Simulation summary

Q: What does HSE06 hybrid DFT give for Ca on In's site in bixbyite In2O3 (Ia-3) (charge 0, spin 1/2, on the In site with 6 O at a mean 2.18 Å, about C1 symmetry) (remark: a lower, rearranged state exists)?
A: The total spin population on the Ca atoms is 0.00 electrons, the total spin population on the In atoms is -0.03 electrons and the total spin population on the O atoms is 1.03 electrons.